Simulation summary

DFT-HSE06 predicts that InGa5As6 (P31m) has a cell length a of 7.026 angstrom, a c lattice constant of 6.678 angstrom, a volumetric mass density of 5.309 g/cm3, an average nearest-neighbour interatomic distance of 2.473 angstrom, a minimum distance from As to its nearest neighbors of 2.442 angstrom and a longest As–neighbour distance in the first coordination sphere of 2.632 angstrom.
HSE06+D3(BJ) gives SiGe2P3 (P-1) a frequency of the highest optical mode at Γ in the computed cell of 507.8 cm^-1 and a mixing enthalpy with respect to R-3m SiP and R-3m GeP of 1.270 meV/atom.